Computed values

[r2SCAN+rVV10] clean (0001) surface of ruthenium, reaction [C5H6O2]H* + CoCp2 → [C5H6O2]Co(C5H5)* + CpH (CoCp2 = bis(cyclopentadienyl)cobalt) at a full inhibitor layer of acetylacetone (enol) (bound by Hacac → C5H7O2* + ½ H2; 2.5 per nm²), in-plane cell area 1.57 nm²: reacting H-C distance at the transition state = 1.34 Å, reacting Co-O distance at the transition state = 1.98 Å, reacting O-H distance at the transition state = 1.28 Å, TS Co–C distance (reacting, shortest of 5) = 2.10 Å, maximum reacting Co-C separation at the transition state among 5 = 3.13 Å
[r2SCAN+rVV10] non-crystalline HfO2 with 6.7 surface OH groups per square nanometer, reaction O-H* + LaCp3 → O-La(C5H5)2* + CpH (LaCp3 = tris(cyclopentadienyl)lanthanum) at a full inhibitor layer of (dimethylamino)trimethylsilane (bound by SiMe3(NMe2) + H* → SiC3H9* + C2H7N; 2.5 per nm²), less one molecule per cell,, in-plane cell area 1.19 nm² (remark: one patch of a glass that a learned potential made): reacting H-C distance at the transition state = 1.37 Å, reacting La-O distance at the transition state = 2.44 Å, TS O–H distance (reacting, shortest of 3) = 0.96 Å, maximum reacting O-H separation at the transition state among 3 = 4.08 Å, TS La–C distance (reacting, shortest of 5) = 2.93 Å, maximum reacting La-C separation at the transition state among 5 = 3.24 Å